DFT results

crystal  space group  functional  mass density [g/cc]  E_compound − E_competing phases [meV/atom]
Cd15Zn16AlPTe31  Cm  HSEsol  5.75  28